Calculated properties

| compound | space group | system | theory | result |
|---|---|---|---|---|
| β-silver aluminate | - | Be<sub>Al</sub> defect | r2SCAN, against HSE06's band edges | defect acceptor level above the valence band edge 1.20 eV; depth of the defect's deepest level from the nearer band edge 1.19 eV |
| Ni<sub>3</sub>Pd | I4/mmm | - | r2SCAN meta-GGA | formation enthalpy 0.04 eV atom⁻¹ |
| LiSm<sub>2</sub>FeO<sub>6</sub> | P2<sub>1</sub>/c | element: O, face: (1 0 1) | r2SCAN+U | surface oxygen vacancy formation energy 0.80 eV |
| Sr<sub>4</sub>LaBiSe<sub>4</sub> | I4/m | - | HSE06 hybrid DFT | calculated direct band gap 1.27 eV; calculated band gap in the presence of spin-orbit coupling 0.97 eV |